compound & system & method & remark & nearest Mo neighbor distance of the P solute [Å] & nearest Si neighbor distance of the P solute [Å] & nearest O neighbor distance of the P solute [Å] & P solute charge from Bader analysis [e] & phosphorus solute atomic volume from Voronoi analysis [Å^3] \\
\hline
P substituting for Mo at the metastable form of the coincidence interface of tetragonal MoSi$_{2}$(110) with O-terminated α-quartz SiO$_{2}$(0001) & solute at its lowest-energy site, one per 1.59 nm², with SiO$_{2}$ strained 4.4% and 4% to fit a 9:7 surface-cell match at 19° rotation & r²SCAN & an idealized interface, with no sites tried inside the SiO2; the partner has distorted; the clean interface may be only metastable; the host has moments that may be an artifact & 2.52 & 2.59 & 3.40 & -0.66 & 16.3 \\